alpha-quartz GeO2, complex formed by an Al atom occupying a Ge lattice site and an O vacancy defect, charge 0, spin 1/2, about C1 symmetry, nucleus: Ge with 3 O at 1.76 to 1.78 Å, with the most spin; HSE06 (remark: the isotropic part lacks core polarization); principal ⁷³Ge hyperfine value (smallest in size): -622 MHz; principal ⁷³Ge hyperfine value (middle in size): -623 MHz; principal ⁷³Ge hyperfine value (largest in size): -690 MHz